First-principles data

rev-vdW-DF2 predicts that PtMoTe4 in C2/m has a volume per atom of 25.7 A^3/atom.